{"compound": "monoclinic (P21/c) Hf0.25Zr0.75O2 with Ba on 3.12% of the cation sites and compensating vacancies on 1.56% of the O sites", "system": "stress-free, one quasi-random Zr24Hf7BaO63 cell", "method": "r²SCAN+rVV10", "effective coordination number of Ba": 5.8, "mean bond length of Ba [Å]": 2.552, "effective coordination number of Zr": 6.6, "mean bond length of Zr [Å]": 2.139, "effective coordination number of Hf": 6.7, "mean bond length of Hf [Å]": 2.130}
{"compound": "zinc-blende GaAs", "space_group": "F-43m", "system": "defect pair of beryllium at the gallium position and a lithium interstitial defect (Be(Ga)–Liᵢ), charge 0, atom: Li with 1 Be at 2.41 Å, 3 Ga at 2.60 Å and 6 As at 2.68 to 2.89 Å, part of the defect", "method": "HSE06 ΔSCF on r²SCAN geometries", "remark": "such values missed their lab check, which had only other elements; one k-point can split like atoms by about 0.3 eV", "core-level Li 1s binding-energy shift (relative to Li on Ga's site at charge -2) [eV]": 3.07}
{"compound": "tetragonal ordered In₀.₅Al₀.₅P", "space_group": "P-4m2", "system": "titanium interstitial defect (Tiᵢ)", "method": "r²SCAN with HSE06 band edges", "remark": "a lower state may be missing; a charge may not be stable; such peaks were too low in GaN", "emission peak if radiative (electron capture at charge +2) [eV]": 0.78}
{"compound": "amorphous Ga-Zn mixed oxide with a molar Ga-to-Zn ratio of 5:1", "system": "Zn atom (bonded to 4 O; 3.93 Å from the defect) at an O vacancy (charge 0; the missing O was bonded to 3 Ga; nearest metals Ga at 1.5 Å, Ga at 1.6 Å, Ga at 2.1 Å, Ga at 3.6 Å and Ga at 3.7 Å)", "method": "r2SCAN meta-GGA", "remark": "not checked against measurements; a learned potential made the glass; with the core hole its sign may differ", "initial-state Zn 1s binding-energy shift (relative to its element's mean in the defect-free film) [eV]": 0.41, "initial-state Zn 1s binding-energy shift (relative to the same atom without the defect) [eV]": 0.03}
{"compound": "rhombohedral YOF", "space_group": "R-3m", "system": "platinum at the yttrium position (Pt(Y))", "method": "HSE06 hybrid DFT", "remark": "spin-orbit coupling matters here, and is left out; less sure for a partly filled d or f shell; the carriers may be the host's own; a charge may not be stable; the host's gap may be too narrow", "transition level above valence band (+3/+2) [eV]": 0.51, "transition level below conduction band (+3/+2) [eV]": 6.13}
{"compound": "wurtzite GaN", "system": "defect pair of beryllium at the gallium position and silicon at the gallium position (Be(Ga)–Si(Ga)), charge-state-specific ground-state geometry", "method": "DD-r²SCAN", "remark": "not checked against measurements", "lowest principal value of the elastic dipole (positive if it expands the crystal) (charge 0) [eV]": -16.4, "middle principal value of the elastic dipole (positive if it expands the crystal) (charge 0) [eV]": -16.0, "highest principal value of the elastic dipole (positive if it expands the crystal) (charge 0) [eV]": -14.3}
{"compound": "ZrO₂:(Al,H) in the polar Pca2₁ phase, 6.25% cation-site Al and 3.12% anion-site H", "system": "fully relaxed, single Zr₃₀Al₂O₆₂H₂ SQS", "method": "HSE06 hybrid DFT", "mean static permittivity (at fixed strain)": 24.8, "static permittivity along the long axis a (at fixed strain)": 20.4, "static permittivity along b (at fixed strain)": 26.6, "static permittivity along the polar axis c (at fixed strain)": 27.4}
{"compound": "H2 adsorbed on Al-terminated θ-CuAl2(001) precovered with 6.8 I per nm²", "system": "1.46 nm² cell", "method": "RPBE//rev-vdW-DF2", "remark": "the same calculation in rev-vdW-DF2 missed its lab check on clean surfaces", "adsorption energy (negative if bound) [eV]": 0.01, "change in adsorption energy from the clean surface (positive if weaker) [eV]": 0.00}
{"compound": "solid Os2(C5Me5)2H4", "system": "molecular crystal, space group P2/c, Z = 2 in the primitive cell", "method": "r²SCAN+rVV10//rev-vdW-DF2", "remark": "the same calculation in rev-vdW-DF2 missed its lab check on differences between like compounds; melting and decomposition are ignored; a very soft mode may overstate the entropy and pressure", "log10 of the vapor pressure in Pa (25 °C)": -6.8, "log10 of the vapor pressure in Pa (125 °C)": -0.6, "log10 of the vapor pressure in Pa (175 °C)": 1.5, "log10 of the vapor pressure in Pa (225 °C)": 3.1, "sublimation temperature at a vapor pressure of 1 Torr [K]": 467}
{"compound": "reaction Co(CH3CH(CH2)CH3)(tmeda)Cl* → Co(tmeda)Cl* + CH3CH(CH2)CH3* on Al/Co-terminated CoAl(110)", "system": "tmeda: tetramethylethylenediamine", "method": "r²SCAN+rVV10//rev-vdW-DF2", "remark": "the same calculation in rev-vdW-DF2 missed its lab check; a bond is so stretched that an adsorbate may be little more than its pieces; the energy of spin polarization is rev-vdW-DF2's; may be too high, as its change with spin is borrowed; no saddle was found on the path; the slab's lower magnetic state isn't used; further bonds break past the saddle", "energy of the proposed path's top above the adsorbed reactant [eV]": 0.04}
{"compound": "an isolated pair of neutral Lu and Hg atoms", "system": "lowest electronic state found, spin-unrestricted", "method": "scalar-relativistic r²SCAN", "net number of unpaired spins (0.45 Å apart)": 3, "net number of unpaired spins (0.5 Å apart)": 1, "net number of unpaired spins (0.6 Å apart)": 1, "net number of unpaired spins (0.7 Å apart)": 1, "net number of unpaired spins (0.8 Å apart)": 1, "net number of unpaired spins (0.9 Å apart)": 1}
{"compound": "the aqueous cleavage of the Si-C bond of Si(OH)-CH2 at a corner of the cage Si4(CH2)6, whose other corners bear H (a cluster model of SiC) by water", "system": "3 further explicit waters, in pure water, dissociative path", "method": "LC-ωPBE-D3(BJ)/SMD//B3LYP-D4", "remark": "this method missed its lab check; the change with temperature is unreliable", "log10 of the Eyring rate per bond in s⁻¹ (80 °C, in pure water)": -19.0, "log10 of the Eyring rate per bond in s⁻¹ (160 °C, in pure water)": -14.8}
{"compound": "the sublimation 1/2 Al2(CH2SiMe3)4(dmae)2(s) → AlC12H32NOSi2(g) (CH2SiMe3 has SMILES C[Si](C)(C)[CH2-])", "system": "molecular crystal, space group C2/c, 2 formula units per primitive cell, hypothetical packing copied from the In analogue", "method": "PBE0-D4//rev-vdW-DF2", "remark": "the same calculation in rev-vdW-DF2 missed its lab check on differences between like compounds", "static sublimation energy (no vibrations) [kJ/mol]": 134.9, "sublimation enthalpy at 298 K (estimated as the static energy minus 2RT) [kJ/mol]": 130.0}
{"compound": "(NH₂ + H)/AlN(10-10) at full coverage (one NH₂ atop each surface Al, one H atop each surface N)", "system": "band of the bend of NH bonded to Al and Hf (mixed with the antisymmetric Al-N stretch of NH bonded to three Al; the lower in wavenumber of 2 such; one mode per cell) at the reacting site before the step N-H* + N-Hf(NH2)3* → (N)2Hf(NH2)2* + NH3 (earlier: HfCl4 binds at N-H and loses Cl as HCl, then NH3 replaces the grafted group's Cl with NH2, releasing HCl (three times)), lateral cell size 0.9 nm²", "method": "r²SCAN+rVV10", "remark": "not checked against measurements; less sure, as it couples to atoms that were held", "infrared intensity (per cell, field normal to the surface) [km/mol]": 0.1}
{"compound": "bare Ge(100) p(2×2) surface with tilted dimers", "system": "surface Ge atom (bonded to 3 Ge, and to Pt of the adsorbate; 0.2 Å below the adsorbate-free surface's top heavy atom; one of 2 alike) beside intact adsorbed Pt(MeCp)Me3, surface coverage 0.78 nm⁻²", "method": "r²SCAN ΔSCF on r²SCAN+rVV10 geometries", "remark": "its lab check passed, but had no case like this; partly dissociated, with a bond stretched by over 18%; a 3p hole stands in for the 3d one; at best metastable, as a reacted form is lower", "core-level Ge 3d5/2 binding energy (from the vacuum level of the adsorbate-free surface, calibrated to one measured line) [eV]": 33.21, "core-level Ge 3d5/2 binding-energy shift (relative to the substrate's own line) [eV]": -0.59, "initial-state part of the Ge 3d5/2 shift (relative to the substrate's own line) [eV]": -0.57, "final-state (screening) part of the Ge 3d5/2 shift (relative to the substrate's own line) [eV]": -0.02}
{"compound": "monoclinic HfO₂", "space_group": "P2₁/c", "system": "defect pair of carbon at the oxygen position and tantalum at the hafnium position (C(O)–Ta(Hf)), -1 charge state, on the oxygen site with 4 hafnium neighbors between 2.14 and 2.25 Å", "method": "r2SCAN meta-GGA", "remark": "such values missed their lab check", "initial-state O 1s binding-energy shift from the perfect crystal (one atom 2.3 Å from the defect's centre, the 3rd highest in value of 3 sorts there) [eV]": -0.24, "initial-state O 1s binding-energy shift from the perfect crystal (one atom 2.3 Å from the defect's centre, the 2nd highest in value of 3 sorts there) [eV]": -0.14, "initial-state O 1s binding-energy shift from the perfect crystal (one atom 2.3 Å from the defect's centre, the highest in value of 3 sorts there) [eV]": 0.01, "initial-state O 1s binding-energy shift from the perfect crystal (one atom 2.6 Å from the defect's centre) [eV]": 0.04, "initial-state O 1s binding-energy shift from the perfect crystal (one atom 2.7 Å from the defect's centre) [eV]": -0.08, "initial-state O 1s binding-energy shift from the perfect crystal (mean over 2 atoms 3.2 Å from the defect's centre) [eV]": -0.23}
{"compound": "a Si vacancy near the interface of Al2O3 on Si(001)", "system": "4.6 Å into the Si from interface 1, the upper (001) face of Si against Al2O3, at a site bonded to 4 Si, Fermi level at the VBM of Si, against Si", "method": "HSE06 hybrid DFT", "remark": "one site in one model; a nearby site is lower; a lower state of another sort isn't counted; includes a wider rearrangement of the stack; not converged with the cell's size; not checked against measurements", "formation energy (charge 0) [eV]": 3.24, "formation energy (charge -1) [eV]": 4.31}
{"compound": "amorphous In-Zn oxide (In:Zn = 1:3)", "system": "O atom (neighbours Zn at 1.89 Å (which has 3 O), Zn at 2.06 Å (4 O), Zn at 2.06 Å (4 O), In at 2.25 Å (5 O); 1.57 Å from the defect) at an O vacancy (charge +2; the missing O was bonded to 1 In and 3 Zn; nearest metals Zn at 2.1 Å, Zn at 2.1 Å, In at 2.5 Å, Zn at 2.8 Å and In at 3.3 Å), 1 eV broadening, energy scale calibrated to ZnO's measured peak", "method": "r²SCAN with half a core hole", "remark": "not checked against measurements; a learned potential made the glass", "peak cross-section of the O K-edge absorption (1st of 5 peaks) [Mb]": 1.35, "peak cross-section of the O K-edge absorption (2nd of 5 peaks) [Mb]": 1.04, "peak cross-section of the O K-edge absorption (3rd of 5 peaks) [Mb]": 0.54, "peak cross-section of the O K-edge absorption (4th of 5 peaks) [Mb]": 0.58, "peak cross-section of the O K-edge absorption (5th of 5 peaks) [Mb]": 0.50}
{"compound": "zinc-blende SiC", "system": "lithium at the silicon position (Li(Si)), RTA at 300 K, q = -1, S = 2/2, n_def = 1×10²⁰ cm⁻³, without phonon–carrier scattering", "method": "r²SCAN + T-matrix and Boltzmann transport", "remark": "this method missed its lab check on dopants that give free carriers; the defect's scattering is probably a little low; leaves out scattering by the defect's spin or reorientation; may not be converged in the phonon mesh; rough, as its electronic state depends on the k-points", "phonon frequency (below which 50% of the heat is carried) [THz]": 2.7, "phonon mean free path (below which 50% of the heat is carried) [nm]": 1000}
{"compound": "Al(iPr-amd)(CH3)2 adsorbed on Co(0001)", "system": "iPr-amd: N,N'-diisopropylacetamidinate", "method": "rev-vdW-DF2", "remark": "some starts fell apart, so it may be short-lived", "longest Al-C bond length within the adsorbate [Å]": 2.36, "longest C-C bond length within the adsorbate [Å]": 1.53, "Al-N bond length within the adsorbate [Å]": 1.94, "longest C-N bond length within the adsorbate [Å]": 1.46}
{"compound": "MgZnO₂(Pmc21):Al_Zn 6.25%, 1.3×10²¹ cm⁻³", "system": "ordered alloy phase, periodic dopants in the neutral charge state, undoped r2SCAN lattice vectors, spin-orbit effects omitted", "method": "HSE06 on r²SCAN geometries", "remark": "not checked against measurements", "dopant scattering potential for electrons (rms matrix element times cell volume, between states 0.74 Å⁻¹ apart and 1.26 eV from the band edge) [eV Å³]": 15}
{"compound": "cubic IrAl", "space_group": "Pm-3m", "system": "iridium vacancy hopping, host-atom diffusion", "method": "optB86b-vdW on r²SCAN geometries", "remark": "not checked against measurements; activation energies built on it missed their lab check", "migration barrier (in all three dimensions) [eV]": 4.67}
{"compound": "amorphous In-Ga mixed oxide with a molar In-to-Ga ratio of 1:2", "system": "In atom (neighbours O at 2.04, 2.15, 2.17, 2.31 and 2.34 Å; nearest metal Ga at 3.39 Å; 1.57 Å from the defect) at an O vacancy (charge +2; the missing O was bonded to 2 In and 1 Ga; nearest metals In at 1.6 Å, Ga at 2.6 Å, In at 2.6 Å, Ga at 3.1 Å and Ga at 3.6 Å)", "method": "HSE06 ΔSCF on r²SCAN geometries", "remark": "not checked against measurements; a learned potential made the glass; includes a lasting rearrangement of the glass; without the cell's charged background, about 0.2 eV higher per unit of positive charge", "core-level In 3d binding-energy shift (relative to its element's mean in the defect-free film) [eV]": 0.64}
{"compound": "theta-Al2O3", "space_group": "C2/m", "system": "Ga on Al's site next to interstitial H, charge 0, spin 1/2, on the Al site with 4 O at a mean 1.77 Å, about C1 symmetry, nucleus: O with 2 Al at 1.75 to 1.82 Å and 1 Ga at 1.83 Å, 2.52 Å from the atom with the most spin", "method": "HSE06 hybrid DFT", "remark": "this charge is never the stable one", "isotropic ¹⁷O hyperfine coupling a [MHz]": -40.4, "axial ¹⁷O hyperfine coupling b (A∥ = a + 2b) [MHz]": -8.09, "quadrupole coupling eQVzz/h of ¹⁷O [MHz]": 4.60, "field-gradient asymmetry η": 0.54, "net spin on the atom (in its Voronoi cell) [electrons]": 0.047, "net s spin on the atom (in its PAW sphere) [electrons]": 0.005}